Calculated properties

HgCd2S2Se(11-20) slab (No. 156), slab thickness = 4.2 Å; PBE+D4; calculated band gap: 1.8 eV
Y2ScAlO6 (R-3); PBEsol; bulk modulus: 155 GPa
wurtzite MgO (P63mc), (10-10) surface, 11.4 Å film; PBE; calculated smallest direct gap: 2.850 eV; vs experiment: bulk MgO (rock-salt, Fm-3m): band gap = 7.8 eV (approximate)
K2ClI (R-3m), (11-20) surface, 6.8 Å film; HSE06@PBE; electron affinity: 1.4 eV